DFT results

DFT (r2SCAN) predicts that YTiO$_3$Br [C2/m] has a net moment of 0.00 μB/atom.